{"formula": "Gd6BiO12", "sg": "R-3", "case": "neutral native O interstitial (O_i), 38-atom cell", "xc": "HISS", "net spin magnetic moment per cell [μB]": 82, "maximum local spin moment [μB]": 6.916}
{"formula": "Na3CoO2", "sg": "P4_2/mnm", "case": "Mg on the Na site (Mg_Na) (11-fold site), 1 in 24", "xc": "WC", "net spin magnetic moment per cell [μB]": 15.07, "maximum local spin moment [μB]": 1.663}
{"formula": "Sr2CrNbO6", "sg": "C2/m", "case": "neutral vacant O site (Va_O) (5-fold site), 30-atom cell", "xc": "r2SCAN+rVV10", "remark": "not the ground state", "net spin magnetic moment per cell [μB]": 9, "maximum local spin moment [μB]": 2.792}
{"formula": "ScNiAlO4", "sg": "Imma", "case": "neutral vacant O site (Va_O) (4-fold site), 28-atom cell", "xc": "r2SCAN meta-GGA", "remark": "not the ground state", "net spin magnetic moment per cell [μB]": 8, "maximum local spin moment [μB]": 1.667}
{"formula": "VCo2Ga", "sg": "Fm-3m", "case": "Ir on the Co site (Ir_Co), 6.25% Ir", "xc": "r2SCAN meta-GGA", "net spin magnetic moment per cell [μB]": 16, "maximum local spin moment [μB]": 1.207}
{"formula": "RbClF", "sg": "I4/mmm", "case": "neutral native F interstitial (F_i), 30-atom cell", "xc": "DFT (PBEsol)", "net spin magnetic moment per cell [μB]": 1, "maximum local spin moment [μB]": 0.357}
{"formula": "K2MgCl2I2", "sg": "I4/mmm", "case": "neutral interstitial H atom (H_i), 35-atom cell", "xc": "TASK", "net spin magnetic moment per cell [μB]": 1}
{"formula": "MgGa2SnO6", "sg": "R3", "case": "neutral Mg vacancy, 40-atom cell", "xc": "r2SCAN meta-GGA", "net spin magnetic moment per cell [μB]": 2, "maximum local spin moment [μB]": 0.331}
{"formula": "Mg4STe3", "sg": "Pmn21", "case": "Au substituting for Mg (site 3 of 3), 1 in 16", "xc": "TM", "net spin magnetic moment per cell [μB]": 1, "maximum local spin moment [μB]": 0.199}
{"formula": "ordered Hf0.5Zr0.5O2", "sg": "I4_1md", "case": "Bi on the Hf site (Bi_Hf), 1 in 4", "xc": "DFT (PBEsol)", "net spin magnetic moment per cell [μB]": 1, "maximum local spin moment [μB]": 0.143}
{"formula": "Sn2GeSi3N8", "sg": "R3m", "case": "neutral Si vacancy, 28-atom cell", "xc": "r2SCAN meta-GGA", "remark": "doubtful", "net spin magnetic moment per cell [μB]": 4}
{"formula": "MgCd5S4Te2", "sg": "P3m1", "case": "Sb on the Te site (Sb_Te) (next to 4 Cd), 1 in 8", "xc": "TPSSh", "remark": "doubtful", "net spin magnetic moment per cell [μB]": 0.000, "maximum local spin moment [μB]": 0.000}
{"formula": "GdTlS2", "sg": "R-3m", "case": "P substituting for S, 25% P", "xc": "HSE06 hybrid DFT", "remark": "doubtful", "net spin magnetic moment per cell [μB]": 14.56, "maximum local spin moment [μB]": 6.901}
{"formula": "CsSc2F7", "sg": "Cmmm", "case": "neutral vacant F site (Va_F) (site 2 of 3), 30-atom cell", "xc": "WC", "net spin magnetic moment per cell [μB]": 1, "maximum local spin moment [μB]": 0.401}
{"formula": "Ca2HfThBr12", "sg": "Pmm2", "case": "neutral vacant Br site (Va_Br) (site 1 of 8), 32-atom cell", "xc": "rVV10", "remark": "doubtful", "net spin magnetic moment per cell [μB]": 0.333, "maximum local spin moment [μB]": 0.110}
{"formula": "ordered CdSe0.125Te0.875", "sg": "P3m1", "case": "Bi on the Te site (Bi_Te) (site 1 of 7), 1 in 21", "xc": "r2SCAN+D4", "remark": "doubtful: the moment doesn't fit the electron count, so bands are partly filled on this k-mesh", "net spin magnetic moment per cell [μB]": 0.556, "maximum local spin moment [μB]": 0.147}